Simulation summary

- monoclinic Y$_2$Se$_3$ [C2/m], valence-band holes: HSE06+SOC Seebeck coefficient at 600 K (doping 1e+18 per cm³) 569 μV/K, Seebeck coefficient at 600 K (doping 1e+19 per cm³) 372 μV/K, Seebeck coefficient at 600 K (doping 1e+20 per cm³) 190 μV/K, Seebeck coefficient at 600 K (doping 1e+21 per cm³) 66 μV/K